According to r2SCAN, an O atom (bonded to 2 Ga and 2 Zn; 2.44 Å from the defect) at interstitial H (charge +1; as a hydroxyl; nearest metals Zn at 2.3 Å, Zn at 2.3 Å, Zn at 2.5 Å, In at 2.6 Å and Ga at 2.9 Å) in amorphous InGaZnO4 (remark: not checked against measurements; a learned potential made the glass; without the cell's charged background, about 0.2 eV higher per unit of positive charge; with the core hole its sign may differ) has an initial-state O 1s core-level shift (CLS) from the mean O binding energy in the defect-free film of 0.67 eV and an initial-state oxygen 1s core-electron binding energy minus that of the same atom without the defect of 0.07 eV.